{"formula": "reduced-density amorphous InGaZnO4 (ρ = 4.75 g cm⁻³)", "case": "In atom (neighbours O at 2.07, 2.10, 2.14, 2.22 and 2.24 Å; nearest metal Zn at 3.17 Å; 4.54 Å from the defect) at an O vacancy (charge +1; the missing O was bonded to 2 In and 1 Ga; nearest metals Ga at 1.8 Å, In at 2.3 Å, In at 2.6 Å, Zn at 2.7 Å and Ga at 3.1 Å)", "xc": "r2SCAN", "remark": "not checked against measurements; a learned potential made the glass; this method's Ga and In couplings were 30 to 70% too small in two measured radicals; the isotropic part lacks core polarization; this form is never the stable one in HSE06", "isotropic hyperfine parameter a for In-115 [MHz]": 89.0, "principal ¹¹⁵In hyperfine coupling constant of least magnitude [MHz]": 87.3, "principal ¹¹⁵In hyperfine coupling constant of intermediate magnitude [MHz]": 87.8, "A_max(¹¹⁵In) (hyperfine principal value of largest magnitude) [MHz]": 91.8}
{"formula": "amorphous mixed oxide of indium, gallium and zinc in the atomic proportions 1:3:2", "case": "In atom (neighbours O at 2.04, 2.13, 2.15 and 2.52 Å; nearest metal Ga at 2.92 Å; 2.04 Å from the defect) with the most spin in its sphere at an O vacancy (charge +1; the missing O was bonded to 2 In, 1 Ga and 1 Zn; nearest metals In at 2.0 Å, In at 2.0 Å, Ga at 2.2 Å, Zn at 2.5 Å and Zn at 3.6 Å)", "xc": "HSE06 on r²SCAN geometries", "remark": "not checked against measurements; a learned potential made the glass; this method's Ga and In couplings were 30 to 70% too small in two measured radicals; the isotropic part lacks core polarization; this form is never the stable one in HSE06", "isotropic hyperfine parameter a for In-115 [MHz]": 4021, "principal ¹¹⁵In hyperfine coupling constant of least magnitude [MHz]": 3941, "principal ¹¹⁵In hyperfine coupling constant of intermediate magnitude [MHz]": 3946, "A_max(¹¹⁵In) (hyperfine principal value of largest magnitude) [MHz]": 4176}
{"formula": "amorphous In-Zn oxide (In:Zn = 1:2)", "case": "In atom (neighbours O at 2.08, 2.08, 2.09, 2.15 and 2.35 Å; nearest metal Zn at 3.10 Å; 4.42 Å from the defect) at an O vacancy (charge +1; the missing O was bonded to 4 In; nearest metals In at 1.9 Å, In at 2.1 Å, In at 2.5 Å, Zn at 2.9 Å and In at 2.9 Å)", "xc": "r2SCAN", "remark": "not checked against measurements; a learned potential made the glass; it may ionize in a larger cell; this method's Ga and In couplings were 30 to 70% too small in two measured radicals; the isotropic part lacks core polarization; this form is never the stable one in HSE06", "isotropic hyperfine parameter a for In-115 [MHz]": 47.9, "principal ¹¹⁵In hyperfine coupling constant of least magnitude [MHz]": 47.2, "principal ¹¹⁵In hyperfine coupling constant of intermediate magnitude [MHz]": 47.5, "A_max(¹¹⁵In) (hyperfine principal value of largest magnitude) [MHz]": 49.0}
{"formula": "amorphous In-Ga-Zn oxide (In:Ga:Zn = 1:1:4)", "case": "In atom (neighbours O at 2.00, 2.09, 2.10 and 2.11 Å; nearest metal Zn at 3.15 Å; 2.5 Å from the defect) at an O vacancy (charge +1; the missing O was bonded to 1 In, 1 Ga and 2 Zn; nearest metals Ga at 1.8 Å, Zn at 2.2 Å, In at 2.5 Å, Zn at 2.6 Å and Zn at 3.2 Å)", "xc": "LAK on r²SCAN geometries", "remark": "not checked against measurements; a learned potential made the glass; the isotropic part lacks core polarization; this form is never the stable one in HSE06", "isotropic hyperfine parameter a for In-115 [MHz]": 16.5, "principal ¹¹⁵In hyperfine coupling constant of least magnitude [MHz]": 12.7, "principal ¹¹⁵In hyperfine coupling constant of intermediate magnitude [MHz]": 14.0, "A_max(¹¹⁵In) (hyperfine principal value of largest magnitude) [MHz]": 22.8}
{"formula": "amorphous ternary oxide containing indium and gallium in a mole ratio of 2 to 1", "case": "In atom (neighbours O at 2.02, 2.03, 2.11, 2.36 and 2.51 Å; nearest metal Ga at 3.18 Å; 2.6 Å from the defect) at an O vacancy (charge +1; the missing O was bonded to 1 In and 2 Ga; nearest metals Ga at 2.1 Å, Ga at 2.5 Å, In at 2.6 Å, In at 3.3 Å and Ga at 3.3 Å)", "xc": "LAK on r²SCAN geometries", "remark": "not checked against measurements; a learned potential made the glass; it may ionize in a larger cell; the isotropic part lacks core polarization; this form is never the stable one in HSE06", "isotropic hyperfine parameter a for In-115 [MHz]": 159, "principal ¹¹⁵In hyperfine coupling constant of least magnitude [MHz]": 157, "principal ¹¹⁵In hyperfine coupling constant of intermediate magnitude [MHz]": 158, "A_max(¹¹⁵In) (hyperfine principal value of largest magnitude) [MHz]": 163}
{"formula": "amorphous mixed oxide of indium, gallium and zinc in the atomic proportions 4:1:1", "case": "In atom (neighbours O at 2.04, 2.07, 2.10, 2.23 and 2.30 Å; nearest metal Ga at 3.26 Å; 2.69 Å from the defect) at interstitial H (charge 0; as H on metal; nearest metals In at 2.2 Å, In at 2.6 Å, Ga at 2.6 Å, In at 2.7 Å and In at 3.0 Å)", "xc": "r2SCAN", "remark": "a learned potential made the glass; the structure isn't a minimum in HSE06; this method's Ga and In couplings were 30 to 70% too small in two measured radicals; the isotropic part lacks core polarization; this form is never the stable one in HSE06", "isotropic hyperfine parameter a for In-115 [MHz]": -62.0, "principal ¹¹⁵In hyperfine coupling constant of least magnitude [MHz]": -60.3, "principal ¹¹⁵In hyperfine coupling constant of intermediate magnitude [MHz]": -61.5, "A_max(¹¹⁵In) (hyperfine principal value of largest magnitude) [MHz]": -64.1}
{"formula": "amorphous In-Ga-Zn oxide (In:Ga:Zn = 1:1:2)", "case": "In atom (neighbours O at 2.01, 2.10, 2.21, 2.23 and 2.28 Å; nearest metal Zn at 3.01 Å; 2.24 Å from the defect) at an O vacancy (charge +1; the missing O was bonded to 1 In, 1 Ga and 2 Zn; nearest metals Zn at 1.9 Å, Zn at 1.9 Å, In at 2.2 Å, Ga at 2.9 Å and Ga at 3.6 Å)", "xc": "HSE06 on r²SCAN geometries", "remark": "not checked against measurements; a learned potential made the glass; it may ionize in a larger cell; this method's Ga and In couplings were 30 to 70% too small in two measured radicals; the isotropic part lacks core polarization; this form is never the stable one in HSE06", "isotropic hyperfine parameter a for In-115 [MHz]": 208, "principal ¹¹⁵In hyperfine coupling constant of least magnitude [MHz]": 186, "principal ¹¹⁵In hyperfine coupling constant of intermediate magnitude [MHz]": 192, "A_max(¹¹⁵In) (hyperfine principal value of largest magnitude) [MHz]": 247}
{"formula": "amorphous ternary oxide containing indium and gallium in a mole ratio of 3 to 1", "case": "In atom (neighbours O at 2.04, 2.14, 2.22 and 2.23 Å; nearest metal Ga at 3.17 Å; 1.97 Å from the defect) with the most spin in its sphere at an O vacancy (charge +1; the missing O was bonded to 4 In; nearest metals In at 2.0 Å, In at 2.3 Å, In at 2.6 Å, In at 3.4 Å and In at 3.9 Å)", "xc": "HSE06 on r²SCAN geometries", "remark": "not checked against measurements; a learned potential made the glass; it may ionize in a larger cell; this method's Ga and In couplings were 30 to 70% too small in two measured radicals; the isotropic part lacks core polarization; this form is never the stable one in HSE06", "isotropic hyperfine parameter a for In-115 [MHz]": 2165, "principal ¹¹⁵In hyperfine coupling constant of least magnitude [MHz]": 2095, "principal ¹¹⁵In hyperfine coupling constant of intermediate magnitude [MHz]": 2097, "A_max(¹¹⁵In) (hyperfine principal value of largest magnitude) [MHz]": 2301}
{"formula": "amorphous ternary oxide containing indium and gallium in a mole ratio of 1 to 2", "case": "In atom (neighbours O at 2.10, 2.14, 2.19, 2.23, 2.28 and 2.41 Å; H at 2.05 Å; nearest metal Ga at 3.13 Å; 2.05 Å from the defect) at an O vacancy holding two H (charge +1; as two H on metals; the missing O was bonded to 1 In and 2 Ga; nearest metals Ga at 1.8 Å, In at 2.4 Å, In at 3.1 Å, Ga at 3.3 Å and Ga at 3.4 Å)", "xc": "HSE06 on r²SCAN geometries", "remark": "a learned potential made the glass; this method's Ga and In couplings were 30 to 70% too small in two measured radicals; the isotropic part lacks core polarization; this form is never the stable one in HSE06", "isotropic hyperfine parameter a for In-115 [MHz]": -100, "principal ¹¹⁵In hyperfine coupling constant of least magnitude [MHz]": -76.0, "principal ¹¹⁵In hyperfine coupling constant of intermediate magnitude [MHz]": -107, "A_max(¹¹⁵In) (hyperfine principal value of largest magnitude) [MHz]": -118}
{"formula": "amorphous ternary oxide containing indium and zinc in a mole ratio of 1 to 1", "case": "In atom (neighbours O at 2.06, 2.09, 2.09, 2.15 and 2.20 Å; nearest metal Zn at 3.01 Å; 4.21 Å from the defect) at interstitial H (charge 0; as H on metal; nearest metals Zn at 1.7 Å, In at 2.2 Å, Zn at 2.3 Å, In at 2.6 Å and Zn at 2.9 Å)", "xc": "LAK on r²SCAN geometries", "remark": "a learned potential made the glass; the structure isn't a minimum in HSE06; the isotropic part lacks core polarization; this form is never the stable one in HSE06", "isotropic hyperfine parameter a for In-115 [MHz]": -43.9, "principal ¹¹⁵In hyperfine coupling constant of least magnitude [MHz]": -39.2, "principal ¹¹⁵In hyperfine coupling constant of intermediate magnitude [MHz]": -45.1, "A_max(¹¹⁵In) (hyperfine principal value of largest magnitude) [MHz]": -47.4}
{"formula": "amorphous mixed oxide of indium, gallium and zinc in the atomic proportions 2:1:2", "case": "In atom (neighbours O at 2.09, 2.15, 2.24, 2.26, 2.37 and 2.38 Å; nearest metal Ga at 3.11 Å; 5.3 Å from the defect) at an O vacancy (charge +1; the missing O was bonded to 1 In and 2 Ga; nearest metals Ga at 1.7 Å, Ga at 1.9 Å, In at 2.6 Å, Ga at 3.1 Å and Zn at 3.4 Å)", "xc": "HSE06 on r²SCAN geometries", "remark": "not checked against measurements; a learned potential made the glass; this method's Ga and In couplings were 30 to 70% too small in two measured radicals; the isotropic part lacks core polarization; this form is never the stable one in HSE06", "isotropic hyperfine parameter a for In-115 [MHz]": 42.1, "principal ¹¹⁵In hyperfine coupling constant of least magnitude [MHz]": 40.3, "principal ¹¹⁵In hyperfine coupling constant of intermediate magnitude [MHz]": 40.6, "A_max(¹¹⁵In) (hyperfine principal value of largest magnitude) [MHz]": 45.4}
{"formula": "amorphous mixed oxide of indium, gallium and zinc in the atomic proportions 1:2:1", "case": "In atom (neighbours O at 2.07, 2.14, 2.14, 2.21 and 2.31 Å; nearest metal Ga at 2.96 Å; 5.26 Å from the defect) at an O vacancy (charge +1; the missing O was bonded to 1 In, 2 Ga and 1 Zn; nearest metals Ga at 1.8 Å, In at 1.9 Å, Ga at 2.1 Å, Zn at 2.5 Å and Zn at 3.5 Å)", "xc": "HSE06 on r²SCAN geometries", "remark": "not checked against measurements; a learned potential made the glass; this method's Ga and In couplings were 30 to 70% too small in two measured radicals; the isotropic part lacks core polarization; this form is never the stable one in HSE06", "isotropic hyperfine parameter a for In-115 [MHz]": 104, "principal ¹¹⁵In hyperfine coupling constant of least magnitude [MHz]": 101, "principal ¹¹⁵In hyperfine coupling constant of intermediate magnitude [MHz]": 101, "A_max(¹¹⁵In) (hyperfine principal value of largest magnitude) [MHz]": 109}